Simulation summary

## CrMnTe2 [No. 123]
PBE results
density of states within about 0.2 eV of the Fermi level: 0.511 states/eV per atom
mean Fermi velocity: 5.738 10⁵ m/s
spin polarisation near the Fermi level: 21.64 %
largest spin moment on one atom: 4.031 μB

## InLiO [No. 123]
r2SCAN+rVV10 results
density of states within about 0.2 eV of the Fermi level: 0.117 states/eV per atom